{"formula": "RbMgSbI6", "sg": "P312", "case": "at 4 GPa", "xc": "r²SCAN", "cell length a [Å]": 7.472, "cell length c [Å]": 7.003, "volumetric mass density [g/cc]": 4.869, "mean NN distance [Å]": 2.914, "smallest first-neighbour distance of rubidium [Å]": 3.327, "longest Rb–X distance (X = first-shell neighbor) [Å]": 3.327}
{"formula": "TlMgYCl6", "sg": "P312", "xc": "GGA-PBEsol", "stiffness matrix element C13 [GPa]": 13.64, "stiffness matrix element C33 [GPa]": 16.89, "stiffness matrix element C44 [GPa]": 8.18, "isotropic Poisson ratio (VRH)": 0.324, "longitudinal sound velocity vl (polycrystalline) [km/s]": 2.950, "transverse sound velocity vt of the polycrystalline aggregate [km/s]": 1.506}
{"formula": "Mg2Pb2SSe3", "sg": "P3m1", "xc": "vdW-DF-cx", "remark": "without LO-TO splitting", "highest-frequency Γ mode without LO–TO splitting [cm^-1]": 339}
{"formula": "Ni1 Pd8 Ru1 V2", "sg": "No. 12", "case": "+0.8% uniaxial deformation along [010]", "xc": "PET-OMat-S (machine-learned potential)", "total energy per atom referenced to zero strain [meV atom⁻¹]": 0.472, "longitudinal stress in uniaxial tension (+) or compression (−) [GPa]": 1.319}
{"formula": "In3 Sn1", "sg": "No. 221", "xc": "BEEF-vdW", "remark": "doubtful", "density of states within about 0.2 eV of the Fermi energy [states/eV per atom]": 0.425}
{"formula": "Pb2HgSeTe2", "sg": "P1", "xc": "MACE-MPA-0 (machine-learned potential)", "bulk modulus [GPa]": 23}
{"formula": "Be2 Mg3 Se5", "sg": "No. 160", "xc": "TASK", "hole eff. mass (directional harmonic avg.) [m_0]": 0.738}
{"formula": "Mn2 Nb3 Pd1", "sg": "No. 123", "xc": "r²SCAN", "formation energy per atom [eV per atom]": -0.04}
{"formula": "ordered Mg0.5Zn0.5SiSb1.5P0.5", "sg": "No. 1", "case": "+1.6% strain along the [001] axis, no transverse cell relaxation", "xc": "HSE", "remark": "without LO-TO splitting", "highest-frequency Γ mode without LO–TO splitting [cm^-1]": 428}
{"formula": "Na3 P1 S4", "sg": "No. 31", "xc": "GGA-PBEsol", "frequency of the lowest Γ-point optical mode (negative values denote imaginary frequencies) [cm^-1]": 28.87}
{"formula": "LaAg2Al2", "sg": "I4/mmm", "case": "-1.5% biaxial strain in the (110) plane", "xc": "HSE", "calculated band gap Eg [eV]": 0.00}
{"formula": "Ca2 Se4 Te1 Zn3", "sg": "No. 44", "xc": "GGA-PBEsol", "atomic volume [A^3/atom]": 27.8}
{"formula": "As1 Ga1 Na1", "sg": "No. 12", "xc": "BEEF-vdW", "remark": "doubtful: the pseudopotential, basis or grid may have caused an error", "frequency of the lowest Γ-point optical mode (negative values denote imaginary frequencies) [cm^-1]": 62.61}
{"formula": "ordered In1.5Ga0.5Te3", "sg": "No. 146", "xc": "r²SCAN", "density of states within about 0.2 eV of the Fermi energy [states/eV per atom]": 0.139}
{"formula": "Pd3 Sn1", "sg": "No. 139", "case": "keeping the Ni3Sn lattice", "xc": "GGA-PBEsol", "calculated band gap Eg [eV]": 0.00}
{"formula": "Co4 Ga1 Y1", "sg": "No. 216", "case": "-3% uniaxial deformation along [001]", "xc": "PET-OMat-S (machine-learned potential)", "total energy per atom referenced to zero strain [meV atom⁻¹]": 2.043, "longitudinal stress in uniaxial tension (+) or compression (−) [GPa]": -1.652}
{"formula": "C1 Mo2 N1 Ru2", "sg": "No. 6", "xc": "PET-OMat-S (machine-learned potential)", "Voigt–Reuss–Hill shear modulus [GPa]": 125.4, "modulus of elasticity (Hill average) [GPa]": 327.8, "isotropic Poisson ratio (VRH)": 0.307, "longitudinal sound velocity vl (polycrystalline) [km/s]": 6.704, "transverse sound velocity vt of the polycrystalline aggregate [km/s]": 3.540, "Debye temperature from elastic wave velocities [K]": 520.3}
{"formula": "Zr2Ta2Au", "sg": "I4/mmm", "xc": "r²SCAN+D3(BJ)-ATM", "atomic volume [A^3/atom]": 19.4}
{"formula": "Hf1 Ru2 Si2", "sg": "No. 139", "xc": "r²SCAN", "bulk resistivity at room temperature [micro-ohm cm]": 20.5}
{"formula": "double perovskite Ba2ScTaO6", "xc": "r²SCAN", "static dielectric constant κ": 38.1}
{"formula": "Co1 Ti5", "sg": "No. 65", "xc": "HSE", "density of states within about 0.2 eV of the Fermi energy [states/eV per atom]": 0.766}
{"formula": "B2 YAl", "xc": "HSEsol", "calculated band gap Eg [eV]": 0.00}
{"formula": "Ca1 Ga1 Sr1 Zn1", "sg": "No. 216", "xc": "r²SCAN", "atomic volume [A^3/atom]": 26.8}
{"formula": "ordered Ga1.5Al0.5NP", "sg": "No. 35", "xc": "mBJ", "calculated band gap Eg [eV]": 0.48}